DFT results

Q: What does scalar-relativistic r2SCAN give for an isolated pair of neutral Sc and Sn atoms (lowest electronic state found, positive if the Sn end is positive)?
A: The dipole moment function μ(R) at R = 0.6 Å is -3.75 D, the dipole moment function μ(R) at R = 0.7 Å is -2.44 D, the dipole moment function μ(R) at R = 0.8 Å is -1.76 D, the dipole moment function μ(R) at R = 0.9 Å is -3.86 D, the dipole moment function μ(R) at R = 1 Å is -4.70 D and the dipole moment function μ(R) at R = 1.1 Å is -5.25 D.

Q: What does PBEsol on r2SCAN geometries give for Be_Al at the unstable stacking fault along the 1/6[11-2] slip path on (111) in Al (space group Fm-3m, #225) (remark: not checked against measurements)?
A: The segregation energy at the site closest to the fault plane (negative = bound) is 0.019 eV and the minimum segregation energy among sites near the fault, negative if attractive is -0.010 eV.

Q: What does HSE06 hybrid DFT give for B on Ga's site next to interstitial N in wurtzite GaN (space group P63mc) (charge +1, spin 1, about Cs symmetry, nucleus: Ga with 4 N at 1.96 to 2.03 Å, 3.37 Å from the atom with the most spin) (remark: the isotropic part lacks core polarization)?
A: The Fermi contact term for ⁶⁹Ga is -11.9 MHz and the b(⁶⁹Ga) (axial hf term, A∥ = a + 2b) is 0.96 MHz.

Task: estimate the HSE06 hybrid DFT result for Co on Hf's site in HfZrO4 (space group Pc) (net spin 5 μB at charge 0 and 4 μB at charge -1) (remark: the same atoms are lower as another defect).
Answer: ΔQ (0/-1) 2.93 amu^½ Å and ΔR_max between charge states 0 and -1 0.23 Å

Q: What does B2GP-PLYP-D3(BJ)//ωB97X-D3(BJ) give for the gas-phase dissociative ionization e⁻ + GeCl3(StBu) → GeCl3⁺ + StBu + 2 e⁻ (remark: not checked against measurements)?
A: The thermochemical threshold at 0 K is 11.60 eV.

Q: What does r2SCAN meta-GGA give for vacancy-mediated platinum diffusion in Ti2N (space group P4_2/mnm, #136) (on Ti's site, paired with a vacancy of Ti)?
A: The μ(Pt) at the transition state is 0.0 Bohr magnetons, the relaxation volume ΔV_rel at the transition state is -0.5 Å3, the shortest Pt-N interatomic distance at the saddle point is 2.09 Å and the shortest Pt-Ti interatomic distance at the saddle point is 2.66 Å.

Task: estimate the rev-vdW-DF2 result for the bond scission of adsorbed AlI3 that gives AlI2* and I* on molybdenum (321) (remark: this method missed its lab check; it probably has a faster way to split; no saddle, as the path falls straight to the products; a reactant or product has no intact minimum; further bonds break past the saddle).
Answer: energy of the highest point on the proposed path relative to the gas-phase reactant -5.08 eV

Q: What does HISS give for a Si dangling bond (backed by three Si) near the interface of HfO2/SiO2 on Si(001) (0.4 Å into the Si from interface 1, the upper (001) face of Si against SiO2, total charge 0, reaction: Si-H → bare Si + H in a nearby bond) (remark: one path at one site in one model; the products have a lower arrangement; the same calculation in HSE06 missed its lab check)?
A: The reverse energy barrier is 0.81 eV and the energy change of the reaction (products minus reactants) is 1.98 eV.